Computed values

Lu2Ni2Al [Immm], (110) top surface, current in that plane and perpendicular to [1-11], single crystal with fully diffuse surfaces | r2SCAN + a Boltzmann size-effect model (remark: not checked against measurements; its bulk resistivity comes from a calculation that missed its lab check) | film resistivity ρ at t = 5 nm, T = 295 K 47.8 μΩ-cm | film resistivity ρ at t = 10 nm, T = 295 K 37.8 μΩ-cm | film resistivity ρ at t = 20 nm, T = 295 K 32.5 μΩ-cm